[DFT-PBE] HfTiGe2Si2 (space group C2, No. 5), (100) surface, thickness t = 6.5 Å: theoretical band gap = 0.00 eV
[DFT-PBE] LiNbO3-type LiTaO3, (11-20) surface, thickness t = 5.1 Å: electron affinity = 2.47 eV